Calculations on the (001) surface of LaSbTe in P4/nmm (9.4 Å film) with PBEsol (remark: doubtful) yield a work function of 5.20 eV.
With r2SCAN, we obtain for Zr3TiO8 in I-42m a calculated band gap of 3.88 eV.
With PBEsol, we obtain for Pb2TeS in P4/mmm (remark: doubtful) a Voigt–Reuss–Hill shear modulus of 28.27 GPa, a Hill Young's modulus EH of 71.63 GPa, a Hill-averaged Poisson ratio of 0.267, a polycrystalline longitudinal sound velocity of 3.335 km/s, a transverse elastic wave velocity in the polycrystal of 1.880 km/s and a Debye temperature ΘD from the average sound velocity of 200.8 K.
Calculations on H-LaBO3 in P21/m with PBE yield a ΔHf of -3.09 eV atom⁻¹.
Calculations on the SnSi5 (11-20) surface in P3m1 (H-terminated 6.0 Å slab) with HSE06@PBE yield a valence band maximum below the vacuum level of 5.20 eV.
With MACE-MPA-0+D3(BJ) (machine-learned potential), we obtain for full-Heusler NbFe2Al a ΔHf of -0.42 eV atom⁻¹.
With PBEsol, we obtain for InGa3As2Sb2 in Pm a calculated band gap of 0.00 eV.
With PBE, we obtain for substitutional Pb on the Al site (site 2 of 2) in InGaAl2O6 in R3 (1 out of 8) (remark: doubtful: it includes the strain energy of another functional's geometry) a substitution energy of 6.61 eV.
With PBE, we obtain for NbMoS4 in Cm an electronic density of states near the Fermi level (within about 0.2 eV) of 0.487 states/eV per atom.
With PBE, we obtain for the KO3Br (11-20) surface in R3m (18.1 Å thick) an electron affinity χ of 2.26 eV.
With RPBE, we obtain for Mg4ZnCdO6 in Pm a cell volume per atom of 10.7 Å³/atom.
With B3LYP, we obtain for AlGaSb2 in P-4m2 (remark: doubtful: it includes the strain energy of another functional's geometry) an enthalpy of mixing ΔH_mix from the F-43m end members GaSb and AlSb of 2.285 meV/atom.
Calculations on HfZrTi2O8 in I-4 with r2SCAN (remark: doubtful: the cell and its end members may not have kept one structure) yield an enthalpy of mixing ΔH_mix from the I-42m end members HfZr3O8 and HfTi3O8 of -52.48 meV/atom.
Calculations on the La3YO6 (11-20) surface in P3m1 (5.8 Å thick) with r2SCANh yield a calculated band gap of 3.57 eV.
With PBEsol, we obtain for the SnGeSi4 (010) surface in Cm (H-terminated 8.0 Å slab) a calculated band gap of 1.12 eV.
Calculations on the GaAlN2 (110) surface in P4/mmm (6.2 Å thick) with HSE06@PBE yield an electron affinity χ of 3.46 eV.